Calculated properties

TiTeS (No. 156) by r2SCAN+D4 => bulk modulus B_0 30 GPa
CdAl4Sb4S (I-4) by r2SCAN+rVV10 => bulk modulus B_0 56 GPa
BaAuO2 (No. 12) by r²SCAN => bulk modulus B_0 82 GPa
Sn2MoO5 (No. 14) by r2SCAN+rVV10 => bulk modulus B_0 30 GPa
HgIn4Te3 (No. 140) by r2SCAN+rVV10 => bulk modulus B_0 36 GPa
lead orthogermanate (Pb2GeO4) (No. 135) by r²SCAN => bulk modulus B_0 74 GPa
tetrafluorobenzene (C6H2F4) (No. 14) by r2SCAN+D4 => bulk modulus B_0 11 GPa
Y3Ru (No. 62) by GGA-PBEsol => bulk modulus B_0 65 GPa